First-principles data

Formula, System, Method, Remark, Result
adsorbate-free Ru (0001) facet, "Mo atom (in C12H10Mo; bonded to 10 C, and to 2 Ru of the surface) of reacted Mo(C6H6)2 (split into C12H10Mo (on Ru) and 2 × H (on Ru)), coverage 0.99 per nm²", r2SCAN+rVV10, other products may be lower, min. Mo-C bond distance 2.23 Å; longest Mo–C bond length 2.42 Å; length of the shortest bond from molybdenum to surface ruthenium 2.62 Å; longest Mo–Ru bond length to the surface 3.02 Å; height z (z = 0 at the top heavy atom of the adsorbate-free surface) 2.5 Å
"bare CoSi2(111), ending in a Si-Co-Si trilayer", "Mo atom (bonded to 6 C, and to Si of the surface) of intact adsorbed Mo(CO)6, coverage 0.91 per nm²", r2SCAN+rVV10, "at best metastable, as a reacted form is lower", min. Mo-C bond distance 2.00 Å; longest Mo–C bond length 2.22 Å; Mo–Si(surf) bond length 2.96 Å; height z (z = 0 at the top heavy atom of the adsorbate-free surface) 2.8 Å
amorphous SiO2 bearing 4.1 OH groups per square nanometer, "Mo atom (in a molecule with no bond to the surface; bonded to 6 C) of intact adsorbed Mo(CO)6, coverage 0.69 per nm²", r2SCAN+rVV10, "one small patch, and a learned potential made the glass; the surface is metastable, as it has a lower form", min. Mo-C bond distance 2.00 Å; longest Mo–C bond length 2.09 Å; height z (z = 0 at the top heavy atom of the adsorbate-free surface) 0.7 Å